Simulation summary

PdSrP (11-20) [P-6m2], 10.2 Å thick layer by DFT-r2SCAN => mean NN distance 2.608 Å, separation of the film's two opposite outermost atomic planes 8.351 Å, shortest interatomic distance d<sub>min</sub> 2.289 Å